Computed values

Calculations on Li2AlGaC2 (space group P-4m2) with rev-vdW-DF2 yield an average volume per atom of 10.1 Å³/atom.